Computed values

W(CO)6 adsorbed on bare C54-TiSi2(001), coverage 0.64 per nm², reacted: split into WC6O5 (on Si and Ti) and O (on Si and Ti), 1 C-O bond opened by rev-vdW-DF2 (remark: not checked against measurements; the thin slab distorts; the surface is metastable, as it has a lower form; other products may be lower) -> ΔE_ads, reactive, from the gas phase (exothermic < 0) -3.93 eV
the reaction CH3C(CH)C(CH)CH3* → CH3C(C)C(CH)CH3* + H* on Ru(10-11) by optB88-vdW//rev-vdW-DF2 (remark: not checked against measurements) -> ΔE of reaction with adsorbates at infinite separation -0.59 eV
gaseous IrHBr2 by PBE0-D3(BJ) -> molecular dipole moment 0.23 D, highest occupied molecular orbital (HOMO) energy -7.40 eV, theoretical ΔE_HOMO-LUMO 2.80 eV, ZPVE 22.0 kJ/mol, S°(298 K) 340 J/(mol K), harmonic wavenumber of the most intense infrared absorption 307 cm^-1
a-InGaZnO (In:Ga:Zn = 5:1:6), In atom (neighbours O at 2.04, 2.06, 2.06 and 2.06 Å; nearest metal Zn at 3.08 Å; 2.31 Å from the defect) at an O vacancy (charge +2; the missing O was bonded to 2 In and 2 Zn; nearest metals In at 2.2 Å, Zn at 2.2 Å, Zn at 2.2 Å, In at 2.3 Å and Zn at 3.6 Å) by r2SCAN ΔSCF (remark: not checked against measurements; a learned potential made the glass; includes a lasting rearrangement of the glass; without the cell's charged background, about 0.2 eV higher per unit of positive charge) -> In 3d BE shift vs. mean In BE of the defect-free film 0.02 eV
Al(CH3CH(CH2)CH3)F2* decomposition to Al(CH3CH(CH2)CH3)F* + F* over the Al/Ni-terminated (110) surface of NiAl by harmonic transition-state theory on RPBE//rev-vdW-DF2 (remark: no saddle was found on the path) -> base-10 logarithm of the forward reaction rate constant in s⁻¹ at 200 °C 7.5, base-10 logarithm of the forward reaction rate constant in s⁻¹ at 300 °C 8.7, base-10 logarithm of the forward reaction rate constant in s⁻¹ at 400 °C 9.6, log10 of the reverse reaction rate per site in s⁻¹ at unit coverages and 300 °C 13.1, log10 of the reactive sticking coefficient at 300 °C -2.2
germanium, substitutional Mn dopant, net spin moment: 4 μB for charge -1, 5 μB for charge -2 by HSE06 (remark: such values missed their lab check) -> relaxation energy in charge state -1, from the equilibrium geometry of charge state -2 0.05 eV, mean number of phonons emitted (Huang–Rhys factor) on relaxing in charge state -1 from the charge -2 geometry 4.9, effective phonon energy ħΩ in charge state -1, along the -1/-2 configuration coordinate 10 meV, relaxation energy in charge state -2, from the equilibrium geometry of charge state -1 0.06 eV, mean number of phonons emitted (Huang–Rhys factor) on relaxing in charge state -2 from the charge -1 geometry 5.9, effective phonon energy ħΩ in charge state -2, along the -1/-2 configuration coordinate 11 meV
the gas-phase reaction SnMe2(NH2)2 → SnMe2(NH2) + NH2 by ωB97M(2)//PBE0-D3(BJ) (remark: not checked against measurements) -> bond dissociation energy at 298 K (as an enthalpy) 323.3 kJ/mol
solution-phase equilibrium CH2N5⁻ + [In(CH3N5)(OH)(H2O)4]²⁺ ⇌ [In(CH2N5)(CH3N5)(OH)(H2O)3]⁺ + H2O (solvent: water), ligand, in any protonation state: 5-aminotetrazolate by ωB97M-V/C-PCM//B3LYP-D4 with no outer waters (remark: the same calculation in ωB97M-V/SMD missed its lab check) -> log10 of the stability constant at 25 °C 10.8
hydrogenated amorphous silicon nitride (SiN:H) with 20% H (modelled as Si44N62H26), one H2O molecule, at one cell's lowest site, centred 2.12 Å from the nearest atom of the undisturbed glass, closest contact H to N 1.88 Å, at rest by r2SCAN+rVV10 (remark: the glass is a bond-switching model; for the intact gas, which may also react with the glass) -> guest harm. vib. freq. (7th highest, glass fixed) 230 cm^-1, guest harm. vib. freq. (8th highest, glass fixed) 190 cm^-1, guest harm. vib. freq. (9th highest, glass fixed) 130 cm^-1
pristine p(2×2)-reconstructed Si(100) with buckled dimers, intact adsorbed Zr(NMe2)4, adsorbed at an areal density of 0.85/nm² by r2SCAN on r2SCAN+rVV10 geometries -> adsorption-induced vacuum level shift ΔE_vac (relative to the surface without adsorbate) -1.46 eV
reaction Sc(Me-amd)* → Sc(CH3NC(CH3)NCH2)* + H* on Sc/Si-terminated ScSi(010) (axes c < a < b), Me-amd: N,N'-dimethylacetamidinate by rev-vdW-DF2 (remark: this method missed its lab check; the program warned about an electronic state; the barrier may be too low, as DFT didn't follow the whole path) -> activation energy from the adsorbed reactant 1.01 eV
RuAl in Pm-3m, O trapped at a vacancy of Al by RPBE on rescaled r2SCAN geometries (remark: not checked against measurements; the lone vacancy reconstructs, with one Ru atom moved from its own site to a site of Al) -> log10 of the vacancy-to-host-atom ratio at which half of the oxygen is trapped at 100 °C -14.1, log10 of the vacancy-to-host-atom ratio at which half of the oxygen is trapped at 400 °C -8.1, log10 of the vacancy-to-host-atom ratio at which half of the oxygen is trapped at 800 °C -5.3
reaction Hf(CH3NCH2)(N(CH3)2)* → Hf(N(CH3)2)* + CH3NCH2* on Hf/N-terminated HfN(100) by rev-vdW-DF2 (remark: this method puts whole depositions too far uphill; the program warned about an electronic state) -> ΔE of reaction with adsorbates at infinite separation 1.39 eV
a-InGaZnO4 (cooling rate 270 K/ps), In atom (with a share of the trapped electrons; neighbours O at 2.12, 2.15, 2.26 and 2.54 Å; nearest metal Zn at 2.72 Å; 1.92 Å from the defect) at an O vacancy (charge 0; the missing O was bonded to 2 In and 1 Zn; nearest metals Zn at 1.7 Å, In at 1.9 Å, In at 2.4 Å, Zn at 2.9 Å and Zn at 3.1 Å) by HSE06 ΔSCF on r2SCAN geometries (remark: not checked against measurements; a learned potential made the glass) -> In 3d BE shift vs. mean In BE of the defect-free film -0.51 eV
Al-site P at the commensurate Al3Sc(111)/TiN(111) heterointerface, N-terminated on the TiN side, solute coverage 1 atom per 0.87 nm², 1:4 coincidence cell, 0° rotation, TiN strained -3.4% and -3.4% by PBEsol (remark: not checked against measurements; an idealized interface, with no sites tried inside the TiN) -> minimum segregation energy over all sites, relative to a substitutional site in bulk Al3Sc (negative if bound) -0.28 eV
interstitial H near the interface of GeO2 on Ge(001), 4.2 Å into the Ge from interface 1, bonded to 2 Ge at charge +1, bonded to 1 Ge at charge -1 by HISS (remark: one site in one model; a metastable level in HSE06; the same calculation in HSE06 missed its lab check) -> trap energy ET − EV for the +1/0 transition, referenced to the Ge valence band 0.57 eV